r2SCAN meta-GGA run on Sr2Ir3AuGe4 (P-4m2) finished: mean Bader atomic volume of strontium = 17.2 Å3, mean Bader atomic volume of iridium = 24.1 Å3, mean Bader atomic volume of gold = 22.2 Å3, mean Bader atomic volume of germanium = 16.3 Å3
r2SCAN meta-GGA run on Ba2In2Sn7 (C2/m) finished: Sn 5s orbital occupancy per atom = 1.5, band center ε_5s − E_F of occupied Sn states = -6.97 eV, Sn 5p orbital occupancy per atom = 2.7, band center ε_5p − E_F of occupied Sn states = -2.51 eV
r2SCAN meta-GGA run on MgTaF6 (P-1) finished: Ta NQCC (absolute value) = 1066 MHz, highest Ta NQR frequency = 227 MHz
r2SCAN+rVV10 run on CsK4CuAs2 (P63/mmc) finished: effective mass of electrons in the (001) plane = 0.32 m₀, c-axis electron effective mass = 0.19 m₀
r2SCAN+U+rVV10 run on MnPuI6 (P-31m) finished: Mn 3d orbital occupancy per atom = 5.3, normalized first moment of the occupied Mn 3d projected density of states about the VBM = -3.85 eV, Pu 6d orbital occupancy per atom = 2.5, Pu 5f orbital occupancy per atom = 5.1, normalized first moment of the occupied Pu 5f projected density of states about the VBM = -1.47 eV, I 5p orbital occupancy per atom = 5.2
r2SCAN meta-GGA run on Ta5Cu (C2/m) finished: elastic constant C44 = 81.0 GPa, elastic constant C55 = 65.8 GPa, elastic constant C66 = 76.7 GPa, elastic constant C15 = -10.5 GPa, elastic constant C25 = 6.2 GPa, elastic constant C35 = 11.7 GPa
r2SCAN meta-GGA run on Cs2RbPuF6 (Fm-3m) finished: μ_0M_s = 0.24 T
r2SCAN shifted to the HSE06 gap run on Cs2K3TlF6 (C2/m) finished: n at 589 nm along the indicatrix axis 30° from the crystallographic c axis = 1.58, index of refraction at 589 nm along a principal axis tilted 43° from a = 1.59, n_b(589 nm) = 1.59
r2SCAN+rVV10 run on C22H28N2NiO10 (P-1) finished: electron effective mass in a direction tilted 6 degrees from the c axis = 2.2 m₀, m_e* at 19° from the (010) plane normal = 7.4 m₀, effective mass of electrons at an angle of 24° to the crystallographic a axis = 28 m₀
r2SCAN meta-GGA run on Co4Ga3Ge (P4/mmm) finished: principal EFG component V_zz at the Ge site = -2.17 ×10²¹ V/m², η_Q(Ge) = 0.00, Ge NQCC (absolute value) = 10.3 MHz, highest Ge NQR frequency = 1.72 MHz
r2SCAN meta-GGA run on Pd2Sn4Sb (R-3m) finished: plasma frequency = 6.30 eV, RMS Fermi velocity = 8.77 ×10⁵ m/s, ρ_0 × λ = 11.6 ×10⁻¹⁶ Ω m², ω_p,min = 6.12 eV, maximum plasma energy ħω_p = 6.64 eV, resistivity × MFP along the best axis = 10.7 ×10⁻¹⁶ Ω m²
r2SCAN meta-GGA run on MgAg6Au5 (C2/m) finished: D(E_F) with spin-orbit interaction = 0.29 per eV per atom
r2SCAN meta-GGA run on Na2Cr2NpS6 (C2/m) finished: B/G = 1.65, speed of sound (longitudinal) = 4.43 km s⁻¹, transverse sound velocity = 2.56 km s⁻¹, average elastic wave velocity v_m = 2.85 km s⁻¹, Debye temp. = 307 K, amorphous limit of the lattice thermal conductivity = 0.70 W m⁻¹ K⁻¹
r2SCAN+rVV10 run on La10C4I15 (P-1) finished: D(E_F) with spin-orbit interaction = 0.19 per eV per atom
r2SCAN meta-GGA run on Fe4Pd5Pt4 (I4/m) finished: Fe 3d partial density of states at the Fermi level per eV per Fe atom = 0.68, Pd 4d partial density of states at the Fermi level per eV per Pd atom = 0.30, Pt 5d partial density of states at the Fermi level per eV per Pt atom = 0.32
r2SCAN meta-GGA run on La3MgAg2 (P4/mmm) finished: unscreened Drude plasma energy = 3.83 eV, minimum unscreened plasma energy over polarizations = 3.63 eV, lowest plasmon excitation energy = 10.45 eV, plasmonic quality factor −ε_1/ε_2 at 633 nm = 0.37, solar absorptivity of the opaque material = 40 %, VLT (10 nm film) = 31 %